Calculated properties

Zr monomer on bare MgO(100) | HSE06//r2SCAN+rVV10 (remark: the same calculation in r2SCAN+rVV10 missed its lab check on barriers; functionals disagree on its spin) | adatom migration barrier for hopping in the most favourable direction 0.662 eV